formula	symmetry	case	method	remark	result	expt.
rock-salt zinc monoxide	Fm-3m, No. 225	(001) surface, 10.8 Å thick film	DFT (PBE)	-	computed band gap 0.71 eV	bulk ZnO (hexagonal): band gap = 3.2 eV (300 K, direct)
ordered Sn$_{0.5}$Ge$_{0.5}$O$_{2}$	P-42$_{1}$m, No. 113	(100) surface, 6.9 Å thick film	DFT (PBEsol)	-	mean distance to the nearest neighbour 1.891 Å; distance between the film's outermost nuclei 6.703 Å; shortest distance between two atoms 1.808 Å	-
ordered LaGa$_{0.5}$Al$_{0.5}$O$_{3}$	C2/m, No. 12	neutral vacant Ga site, periodic cell with 40 atoms	DFT-LDA	-	mean outward shift of the defect site's first shell of neighbours 0.076 Å; largest shift of a host atom 0.144 Å	-
AlB2-type yttrium diboride	-	neutral vacant B site, periodic cell with 24 atoms	DFT (PBE)	-	density of states within about 0.4 eV of the Fermi level 0.329 states/eV per atom	-
PtAg$_{3}$	Pm-3m, No. 221	-	DFT (PBE)	-	density 12.60 g/cm³; mean distance to the nearest neighbour 2.891 Å; lattice constant a 4.089 Å; mean distance from Ag to its 12 nearest neighbours 2.891 Å; mean distance from Pt to its 12 nearest neighbours 2.891 Å	-
Sb2Se2Te	R3m	sheet, 2 layers	HSE06 hybrid DFT	doubtful	electron affinity 5.11 eV	-
Pb4S2SeTe	C2/m	-	DFT (PBEsol)	doubtful	hole mass (harmonic mean over directions) 0.105 m_e	-
hexagonal rhenium diboride	P6$_{3}$/mmc, No. 194	-	AM05	-	density of states within about 0.4 eV of the Fermi level 0.224 states/eV per atom	-